According to DFT (PBEsol), RhCu2Al3 (Cmmm) (remark: doubtful) has a ħω_p (directional average) of 5.474 eV.

According to DFT (LDA), Ag2GeS2Te (Cmc21) has a wavenumber of the lowest-lying optical phonon at the Brillouin zone centre (negative if imaginary) of 23.39 1/cm.